First-principles data

## Rb2MoO4 [Pnma]
r²SCAN results
shortest Mo–O distance: 1.76 Å
shortest Rb–O distance: 2.74 Å